Calculated properties

ωB97M-V//ωB97X-D3(BJ) gives the oxidative addition IrCl₃(g) + SiH₂Cl₂(g) → IrH(SiHCl₂)Cl₃(g) (remark: this method missed its lab check on activation energies; strong spin-orbit coupling is left out) an enthalpy change from the isolated reactants to the transition state of step 2 of 2 on the S = 1 surface at 298 K of -62.9 kJ mol⁻¹.
r²SCAN-D4//ωB97X-D3(BJ) gives the gas-phase ligand exchange PtH(MeCp)(CH3)2 + AlH3 → PtH2(MeCp)(CH3) + AlH2(CH3) (remark: not checked against measurements) a TS enthalpy at 298 K relative to separated reactants (singlet pathway, step 1 of 2) of 14.0 kJ mol⁻¹.
PBE0-D3(BJ)//ωB97X-D3(BJ) gives the gas-phase reaction Hf(MeCp)2(CH3)2 + HOSiH2OSiH2OH → Hf(OSiH2OSiH2OH)(MeCp)2(CH3) + CH4 (path: direct proton transfer from the second OH; second reactant: a molecular model of a pair of neighbouring silanols; surface modeled: silica) (remark: not checked against measurements) a TS enthalpy at 298 K relative to separated reactants (singlet pathway, step 1 of 2) of 5.2 kJ mol⁻¹.
PW6B95-D3(BJ)//ωB97X-D3(BJ) predicts that the reaction of Ta(OH)₃I₂ with H₂O to form Ta(OH)₄I and HI in the gas phase (remark: the same calculation in ωB97M-V missed its lab check on activation energies) has a TS enthalpy at 298 K relative to separated reactants (singlet pathway, step 1 of 2) of -18.4 kJ mol⁻¹.
PBE0-D3(BJ)//ωB97X-D3(BJ) predicts that the gas-phase ligand exchange RhCl(PF3)2 + SiH(CH3)3 → RhH(PF3)2 + SiCl(CH3)3 (remark: not checked against measurements; one step's saddle wasn't found in DFT) has a TS enthalpy at 298 K relative to separated reactants (singlet pathway, step 2 of 2) of -68.4 kJ mol⁻¹.
r²SCAN-D4//ωB97X-D3(BJ) gives oxygen atom transfer between Ir(CH₂CHCH₂)(CO)₂ and N₂O to give IrO(CH₂CHCH₂)(CO)₂ and N₂ in the gas phase (remark: the same calculation in ωB97M-V missed its lab check on activation energies; a far lower saddle may exist) a TS enthalpy at 298 K relative to separated reactants (singlet pathway, step 1 of 2) of 162.7 kJ mol⁻¹.
PW6B95-D3(BJ)//ωB97X-D3(BJ) gives the oxidative addition Mo(CH₂CHCHCH₂)₂(g) + CH₄(g) → MoH(CH₂CHCHCH₂)₂(CH₃)(g) (remark: the same calculation in ωB97M-V missed its lab check on activation energies; one step's saddle wasn't found in DFT) a TS enthalpy at 298 K relative to separated reactants (singlet pathway, step 2 of 2) of 13.3 kJ mol⁻¹.
PW6B95-D3(BJ)//ωB97X-D3(BJ) predicts that the gas-phase ligand exchange Ni(CH2CHCH2)Cp + SiH2I2 → NiCpI + SiH2ICH2CHCH2 (remark: not checked against measurements; part of the path wasn't followed, so the barrier may be higher) has a TS enthalpy at 298 K relative to separated reactants (singlet pathway, step 1 of 2) of 72.9 kJ mol⁻¹.
r²SCAN-D4//ωB97X-D3(BJ) predicts that the reaction of Ta(OH)₂Br₃ with H₂O to form Ta(OH)₃Br₂ and HBr in the gas phase (remark: the same calculation in ωB97M-V missed its lab check on activation energies; a lower saddle may exist) has a TS enthalpy at 298 K relative to separated reactants (singlet pathway, step 1 of 2) of -14.3 kJ mol⁻¹.
ωB97M-V//ωB97X-D3(BJ) predicts that the gas-phase oxidative addition IrCp + CH4 → IrH(CH3)Cp (remark: this method missed its lab check on activation energies; DFT didn't confirm the whole path; strong spin-orbit coupling is left out) has a TS enthalpy at 298 K relative to separated reactants (singlet pathway, step 2 of 2) of -45.3 kJ mol⁻¹.
PW6B95-D3(BJ)//ωB97X-D3(BJ) gives the gas-phase ligand exchange Ir(hfac)(CO)2 + Si2H6 → IrH(CO)2 + CF3C(O)CHC(CF3)OSiH2SiH3 (hfac: hexafluoroacetylacetonate) (remark: not checked against measurements; DFT didn't confirm the whole path; part of the path wasn't followed, so the barrier may be higher) a TS enthalpy at 298 K relative to separated reactants (singlet pathway, step 1 of 2) of 59.1 kJ mol⁻¹.
r²SCAN-D4//ωB97X-D3(BJ) gives the homogeneous gas reaction in which ReF₆ and AlCl₃ swap ligands to yield ReClF₅ and AlCl₂F (remark: not checked against measurements; strong spin-orbit coupling is left out) a ΔH≠ at T = 298 K, doublet spin surface, step 1 of 2, relative to separated reactants of -9.5 kJ mol⁻¹.
PBE0-D3(BJ)//ωB97X-D3(BJ) predicts that the gas-phase ligand exchange Co(Me-amd)2 + BH3 → CoH(Me-amd) + BH2N(C(CH3)(NCH3))(CH3) (Me-amd: N,N'-dimethylacetamidinate) (remark: not checked against measurements; a far lower saddle may exist) has an enthalpy of TS 2 of 2 at 298 K relative to the separated reactants, quartet surface of -78.4 kJ mol⁻¹.
r²SCAN-D4//ωB97X-D3(BJ) gives the homogeneous gas reaction in which WOF₄ and In(CH₃)₃ swap ligands to yield WO(CH₃)F₃ and In(CH₃)₂F (remark: not checked against measurements) a TS enthalpy at 298 K relative to separated reactants (singlet pathway, step 1 of 2) of -34.6 kJ mol⁻¹.
ωB97M-V//ωB97X-D3(BJ) gives the homogeneous gas reaction in which IrH₃F₃ and SiH₄ swap ligands to yield IrH₄F₂ and SiH₃F (remark: not checked against measurements; DFT didn't confirm the whole path; a species has a lower, rearranged form; strong spin-orbit coupling is left out; a species is a high-lying quartet, not what would really form) an enthalpy of TS 1 of 2 at 298 K relative to the separated reactants, quartet surface of -53.0 kJ mol⁻¹.
r²SCAN-D4//ωB97X-D3(BJ) predicts that the gas-phase protolysis Ru(C2H5)Cp(CO)2 + HBr → RuCpBr(CO)2 + C2H6 (remark: the same calculation in ωB97M-V missed its lab check on activation energies) has a TS enthalpy at 298 K relative to separated reactants (singlet pathway, step 1 of 2) of 56.9 kJ mol⁻¹.
PBE0-D3(BJ)//ωB97X-D3(BJ) gives the gas-phase insertion MoH2(EtCp)2 + SiH2 → MoH(EtCp)2(SiH3) (remark: the same calculation in ωB97M-V missed its lab check on activation energies) a TS enthalpy at 298 K relative to separated reactants (singlet pathway, step 2 of 2) of -111.4 kJ mol⁻¹.